HSE06 on r2SCAN geometries predicts that a Ga atom (bonded to 4 O; 3.60 Å from the defect) at interstitial H (charge +1; as a hydroxyl; nearest metals Ga at 2.3 Å, In at 2.5 Å, In at 2.5 Å, Ga at 2.6 Å and Ga at 2.8 Å) in amorphous indium gallium zinc oxide with an atomic ratio of In:Ga:Zn = 1:4:1 (remark: such values missed their lab check; a learned potential made the glass) has a ⁷¹Ga C_Q of 12.1 MHz. HSE06 on r2SCAN geometries gives a Ga atom (bonded to 5 O; 3.79 Å from the defect) at interstitial H (charge -1; as H on metal; nearest metals Ga at 1.6 Å, In at 1.9 Å, Ga at 2.9 Å, In at 3.3 Å and Ga at 3.4 Å) in amorphous indium gallium zinc oxide with an atomic ratio of In:Ga:Zn = 2:3:1 (remark: such values missed their lab check; a learned potential made the glass; usually not the lowest form at this charge; includes a lasting rearrangement of the glass) a ⁷¹Ga C_Q of -9.5 MHz. HSE06 on r2SCAN geometries gives a Ga atom (bonded to 4 O; 3.56 Å from the defect) at an O vacancy (charge +2; the missing O was bonded to 1 In and 2 Ga; nearest metals In at 2.3 Å, Ga at 2.3 Å, Ga at 2.4 Å, In at 2.9 Å and In at 3.4 Å) in amorphous indium gallium zinc oxide with an atomic ratio of In:Ga:Zn = 3:2:1 (remark: such values missed their lab check; a learned potential made the glass; includes a lasting rearrangement of the glass) a ⁷¹Ga C_Q of -18.2 MHz. LAK on r2SCAN geometries gives a Ga atom (bonded to 5 O; 3.07 Å from the defect) at interstitial H (charge -1; as a hydroxyl; nearest metals Ga at 2.5 Å, Ga at 2.5 Å, Ga at 2.7 Å, Ga at 2.9 Å and Ga at 3.1 Å) in amorphous Ga2O3 (a-Ga2O3) (remark: such values missed their lab check; a learned potential made the glass; metals trap two of the electrons) a ⁷¹Ga C_Q of 25.2 MHz. HSE06 on r2SCAN geometries gives a Ga atom (bonded to 4 O; 3.50 Å from the defect) at interstitial H (charge -1; as H on metal; nearest metals Zn at 1.6 Å, Zn at 1.9 Å, Zn at 2.7 Å, Ga at 2.9 Å and Zn at 3.3 Å) in amorphous indium gallium zinc oxide with an atomic ratio of In:Ga:Zn = 1:3:6 (remark: such values missed their lab check; a learned potential made the glass; usually not the lowest form at this charge; includes a lasting rearrangement of the glass) a ⁷¹Ga C_Q of 17.7 MHz. HSE06 on r2SCAN geometries predicts that a Ga atom (bonded to 4 O; 2.08 Å from the defect) at an O vacancy (charge +2; the missing O was bonded to 1 In, 1 Ga and 1 Zn; nearest metals In at 2.1 Å, Ga at 2.1 Å, Zn at 2.4 Å, In at 3.2 Å and Ga at 3.3 Å) in amorphous indium gallium zinc oxide with an atomic ratio of In:Ga:Zn = 3:1:1 (remark: such values missed their lab check; a learned potential made the glass) has a ⁷¹Ga C_Q of 27.8 MHz. HSE06 on r2SCAN geometries predicts that a Ga atom (bonded to 5 O; to 4 O without the defect; 3.60 Å from the defect) at an O vacancy holding two H (charge 0; as two H on metals; the missing O was bonded to 2 Ga and 1 Zn; nearest metals Ga at 1.7 Å, Zn at 2.6 Å, Ga at 2.6 Å, Ga at 3.1 Å and Ga at 3.1 Å) in amorphous indium gallium zinc oxide with an atomic ratio of In:Ga:Zn = 1:2:1 (remark: such values missed their lab check; a learned potential made the glass; includes a lasting rearrangement of the glass; the sign means little, as η is near 1) has a ⁷¹Ga C_Q of -11.7 MHz. HSE06 on r2SCAN geometries gives a Ga atom (bonded to 4 O; 3.68 Å from the defect) at an O vacancy (charge +2; the missing O was bonded to 1 In and 2 Ga; nearest metals Ga at 2.4 Å, Ga at 2.6 Å, In at 2.6 Å, In at 3.0 Å and Ga at 3.1 Å) in amorphous indium gallium oxide with an atomic In:Ga ratio of 1:5 (remark: such values missed their lab check; a learned potential made the glass; includes a lasting rearrangement of the glass; the sign means little, as η is near 1) a ⁷¹Ga C_Q of -29.0 MHz. r2SCAN predicts that a Ga atom (bonded to 5 O; 3.31 Å from the defect) at an O vacancy with one H 3.9 Å away (charge -1; as H on metal; the missing O was bonded to 2 Ga and 2 Zn; the metals nearest to the vacant site are Ga at 1.4 Å, Ga at 1.7 Å, Ga at 2.1 Å, Ga at 3.0 Å and Ga at 3.6 Å) in amorphous gallium zinc oxide with an atomic Ga:Zn ratio of 5:1 (remark: such values missed their lab check; a learned potential made the glass; metals trap two of the electrons) has a ⁷¹Ga C_Q of -30.8 MHz and a quadrupolar asymmetry of 0.82. HSE06 on r2SCAN geometries gives a Ga atom (bonded to 4 O at 1.82 to 1.88 Å) in amorphous indium gallium oxide with an atomic In:Ga ratio of 1:2 (defect-free, melt-quenched sample 4) (remark: such values missed their lab check; a learned potential made the glass) a ⁷¹Ga C_Q of 8.5 MHz. r2SCAN predicts that a Ga atom (bonded to 4 O; 2.64 Å from the defect) at an O vacancy (charge +2; the missing O was bonded to 2 Ga and 1 Zn; nearest metals Ga at 1.9 Å, Zn at 2.1 Å, Ga at 2.6 Å, Ga at 3.2 Å and Zn at 3.3 Å) in amorphous In-Ga-Zn oxide (In:Ga:Zn = 1:3:2) (remark: such values missed their lab check; a learned potential made the glass) has a ⁷¹Ga C_Q of -14.8 MHz and a quadrupolar asymmetry of 0.63. r2SCAN predicts that a Ga atom (bonded to 4 O; 3.26 Å from the defect) at an O vacancy holding two H (charge +2; as one H on metal and a hydroxyl; the missing O was bonded to 2 Ga and 2 Zn; nearest metals Ga at 1.7 Å, Ga at 2.3 Å, Zn at 2.4 Å, Zn at 2.5 Å and Ga at 3.5 Å) in amorphous gallium zinc oxide with an atomic Ga:Zn ratio of 2:1 (remark: such values missed their lab check; a learned potential made the glass) has a ⁷¹Ga C_Q of -8.7 MHz and a quadrupolar asymmetry of 0.58. r2SCAN gives a Ga atom (bonded to 4 O at 1.85 to 1.91 Å) in amorphous In-Ga oxide (In:Ga = 2:1) (defect-free, quenched sample 5) (remark: such values missed their lab check; a learned potential made the glass) a ⁷¹Ga C_Q of -16.5 MHz and a quadrupolar asymmetry of 0.74. r2SCAN predicts that a Ga atom (bonded to 4 O; 4.00 Å from the defect) at an O vacancy (charge +2; the missing O was bonded to 1 In, 1 Ga and 1 Zn; nearest metals Zn at 1.8 Å, In at 2.3 Å, Ga at 2.5 Å, Ga at 3.5 Å and In at 4.0 Å) in a-InGaZnO4 (low density, 5.24 g/cc) (remark: such values missed their lab check; a learned potential made the glass; includes a lasting rearrangement of the glass) has a ⁷¹Ga C_Q of 25.0 MHz and a quadrupolar asymmetry of 0.47. LAK on r2SCAN geometries predicts that a Ga atom (bonded to 4 O; 3.78 Å from the defect) at an O vacancy holding one H (charge +1; as H on metal; the missing O was bonded to 2 Ga and 1 Zn; nearest metals Ga at 1.8 Å, Zn at 2.1 Å, Ga at 2.8 Å, Zn at 2.9 Å and Ga at 3.2 Å) in amorphous Ga-Zn oxide (Ga:Zn = 1:1) (remark: such values missed their lab check; a learned potential made the glass) has a ⁷¹Ga C_Q of -6.1 MHz. LAK on r2SCAN geometries gives a Ga atom (bonded to 4 O; 2.55 Å from the defect) at interstitial H (charge -1; as a hydroxyl; nearest metals Ga at 2.3 Å, Ga at 2.6 Å, In at 2.6 Å, In at 2.9 Å and Ga at 3.1 Å) in amorphous In-Ga oxide (In:Ga = 1:1) (remark: such values missed their lab check; a learned potential made the glass; metals trap two of the electrons, and in HSE06 such forms are almost never as stable as charge +1; includes a lasting rearrangement of the glass) a ⁷¹Ga C_Q of 14.1 MHz. r2SCAN predicts that a Ga atom (bonded to 4 O; 2.54 Å from the defect) at interstitial H (charge +1; as a hydroxyl; nearest metals Zn at 2.4 Å, Ga at 2.5 Å, Zn at 2.6 Å, Zn at 2.6 Å and Zn at 2.8 Å) in amorphous gallium zinc oxide with an atomic Ga:Zn ratio of 1:5 (remark: such values missed their lab check; a learned potential made the glass; includes a lasting rearrangement of the glass) has a ⁷¹Ga C_Q of -14.9 MHz and a quadrupolar asymmetry of 0.84. LAK on r2SCAN geometries gives a Ga atom (bonded to 4 O; 2.65 Å from the defect) at an O vacancy holding one H (charge +1; as H on metal; the missing O was bonded to 2 In and 2 Zn; nearest metals Zn at 1.9 Å, Zn at 2.0 Å, In at 2.2 Å, In at 2.4 Å and Ga at 3.3 Å) in amorphous In-Ga-Zn oxide (In:Ga:Zn = 5:1:3) (remark: such values missed their lab check; a learned potential made the glass) a ⁷¹Ga C_Q of 8.5 MHz. HSE06 on r2SCAN geometries predicts that a Ga atom (bonded to 4 O at 1.85 to 1.88 Å) in amorphous gallium zinc oxide with an atomic Ga:Zn ratio of 1:2 (defect-free, melt-quenched sample 7) (remark: such values missed their lab check; a learned potential made the glass) has a ⁷¹Ga C_Q of 11.6 MHz. HSE06 on r2SCAN geometries predicts that a Ga atom (bonded to 4 O at 1.78 to 1.93 Å) in amorphous indium gallium oxide with an atomic In:Ga ratio of 3:1 (defect-free, melt-quenched sample 6) (remark: such values missed their lab check; a learned potential made the glass; the sign means little, as η is near 1) has a ⁷¹Ga C_Q of 21.5 MHz. HSE06 on r2SCAN geometries predicts that a Ga atom (bonded to 4 O; 3.72 Å from the defect) at an O vacancy holding two H (charge 0; as two H on metals; the missing O was bonded to 4 Zn; nearest metals Zn at 1.9 Å, Zn at 1.9 Å, Zn at 1.9 Å, Zn at 2.2 Å and Ga at 3.5 Å) in amorphous indium gallium zinc oxide with an atomic ratio of In:Ga:Zn = 5:1:6 (remark: such values missed their lab check; a learned potential made the glass) has a ⁷¹Ga C_Q of -7.5 MHz. r2SCAN predicts that a Ga atom (bonded to 4 O; 3.67 Å from the defect) at an O vacancy holding one H (charge +1; as H on metal; the missing O was bonded to 1 In, 1 Ga and 1 Zn; nearest metals Zn at 1.9 Å, In at 2.2 Å, In at 3.0 Å, Zn at 3.1 Å and Zn at 3.1 Å) in amorphous In-Ga-Zn oxide (In:Ga:Zn = 2:1:3) (remark: such values missed their lab check; a learned potential made the glass; includes a lasting rearrangement of the glass; the sign means little, as η is near 1) has a ⁷¹Ga C_Q of 22.2 MHz and a quadrupolar asymmetry of 0.98. HSE06 on r2SCAN geometries predicts that a Ga atom (bonded to 4 O; 3.43 Å from the defect) at an O vacancy with one H 4.8 Å away (charge -1; as H on metal; the missing O was bonded to 1 In and 2 Zn; the metals nearest to the vacant site are In at 1.4 Å, Zn at 2.0 Å, Zn at 2.5 Å, Zn at 3.1 Å and Zn at 3.3 Å) in amorphous indium gallium zinc oxide with an atomic ratio of In:Ga:Zn = 1:1:2 (remark: such values missed their lab check; a learned potential made the glass; metals trap two of the electrons, and in HSE06 such forms are almost never as stable as charge +1) has a ⁷¹Ga C_Q of 11.6 MHz.